crystal & functional & calculated density [g/cm³] & energy above the convex hull of competing phases [meV atom⁻¹] & atomisation energy per atom [eV atom⁻¹] & N(E$_F$) [per eV per atom] \\
\hline
half-Heusler TiIrSn & r2SCAN & 10.14 & 59 & 5.69 & 0.86 \\